{"compound": "Al2Cu2ScCa", "space_group": "#164", "method": "r2SCAN meta-GGA", "volume per atom [A^3/atom]": 19.2}
{"compound": "LiH4WNS4", "space_group": "I-4", "method": "SCAN+rVV10", "calculated lowest direct bandgap [eV]": 2.224}
{"compound": "MgSnO3", "space_group": "P21/m", "system": "+3% biaxial strain in the (001) plane", "method": "r2SCAN+D3(BJ)", "longest O–X distance (X = first-shell neighbor) [Å]": 2.245, "strain perpendicular to the (001) plane [%]": -2.227}
{"compound": "Bi2AsSeS", "space_group": "C2/m", "method": "DFT-LDA", "volume per atom [A^3/atom]": 25.5}